Simulation summary

4H-carborundum in P6₃mc, complex of a carbon interstitial and a carbon interstitial, 4H polytype, charge +1, spin 1/2, about Cs symmetry, nucleus: C with 2 C at 1.32 to 1.43 Å and 2 Si at 1.81 to 2.06 Å, part of the defect, 1.32 Å from the atom with the most spin by r2SCAN on HSE06 geometries (remark: in a test radical the isotropic part was over 25% off the all-electron value) → isotropic ¹³C hyperfine coupling constant -13.8 MHz, dipolar part of the ¹³C hyperfine interaction, (A∥ − A_iso)/2 17.6 MHz
C in Fd-3m, Cl on C's site, charge -1, spin 1, about C2v symmetry, nucleus: C with 4 C at 1.48 to 1.56 Å, 1.48 Å from the atom with the most spin, mean of 4 alike by HSE06 hybrid DFT → isotropic ¹³C hyperfine coupling constant -12.0 MHz, dipolar part of the ¹³C hyperfine interaction, (A∥ − A_iso)/2 0.50 MHz, local spin population from Voronoi analysis -0.003 electrons, s contribution to the site's PAW-sphere spin magnetisation -0.004 electrons, PAW-sphere p spin population of the atom -0.017 electrons